| Crystal | System | Theory | Interatomic distance R(Ga-F) for the bond cleaved during the reaction [Å] | Ga-F MBO (bond broken on reaction) | Interatomic distance R(Al-C) for the bond cleaved during the reaction [Å] | Al-C MBO (bond broken on reaction) | Ga-C internuclear distance for the bond formed in going from reactants to products [Å] | Mayer bond index of the Ga-C bond that the reaction creates |
|---|---|---|---|---|---|---|---|---|
| post-reaction complex of the ligand exchange GaF3 + Al(CH3)3 → Ga(CH3)F2 + Al(CH3)2F in the gas phase | calculated as a singlet | ωB97X-D3(BJ) | 1.93 | 0.48 | 4.25 | 0.00 | 1.93 | 1.13 |